First-principles data

Hg on Hf's site in monoclinic HfO2 (P21/c) (net spin 1 μB at charge +1 and 0 μB at charge 0) was studied in DFT-HSE06 (remark: the host also self-traps holes; such energies were too low in their lab check), where its vertical PL energy, valence band hole captured by the defect at q = 0 equals 0.19 eV and its vertical hole photoionization energy of the defect in charge state +1 equals 2.31 eV.